First-principles data

We ran PBEsol on r2SCAN+rVV10 geometries on an isolated slab with 6 metal-atom layers built from bulk ferroelectric Pca21 HfO2 in the (010) orientation (polar axis c, 2×1 cell, bare, doped with 2 N for O and 1 O vacancy per 53 Å² cell, dopants in the middle layers) (remark: not checked against measurements; the doped film is only metastable; includes a rearrangement of a face) and found that its N dopant formation energy with NH3 as the source and H2O as the sink is 2.498 eV per N.